Computed values

HSE06 run on 4H-carborundum (P6_3mc), titanium-nitrogen pair (Ti(Si)–N(i)), 4H polytype, charge +2, spin 1/2, on the quasi-cubic site of Si, about Cs symmetry, nucleus: N with 1 C at 1.26 Å, 1 Si at 1.83 Å and 1 Ti at 2.15 Å, part of the defect and with the most spin finished: isotropic ¹⁴N hfcc = 23.7 MHz, nitrogen-14 anisotropic hyperfine parameter (A∥ − a)/2 = 29.4 MHz, quadrupolar coupling constant C_Q for nitrogen-14 = 2.19 MHz, EFG asymmetry (V_xx − V_yy)/V_zz = 0.66, Voronoi spin population of the atom = 0.522 electrons, s-orbital spin population in the atom's PAW sphere = 0.015 electrons
HSE06-D3//r²SCAN+rVV10 run on α-cristobalite SiO2(101) with 4.9 NH2 per nm² and adsorbed CO, coverage 0.61 per nm², reacted: CH2NO (with NH2 from the surface, on Si) (remark: not checked against measurements; the surface is metastable, as it has a lower form; other products may be lower) finished: reactive adsorption energy from the gas (negative if exothermic) = -0.61 eV